Calculated properties

According to PBE, MoWO5 (Amm2) (-0.5% biaxial strain in the (100) plane) has a longest distance from Mo to its first shell of neighbours of 2.201 Å and a strain normal to the (100) plane of 0.061 %.
According to PBEsol, MoW2Si6 (C222) (-0.75% uniaxial strain along [100]) has a longest distance from Mo to its first shell of neighbours of 2.677 Å and a mean transverse strain of 0.145 %.